First-principles data

polar orthorhombic (Pca21) HfO2 with Ce on 6.25% of the cation sites, stress-free, one quasi-random Hf30Ce2O64 cell, uniform polarization reversal with oxygen crossing the cation planes, through Pbcm | r2SCAN+rVV10 | transition-state cell volume normalised by the number of cation sites 32.80 Å^3 | calculated bandgap energy (at the transition state) 2.4 eV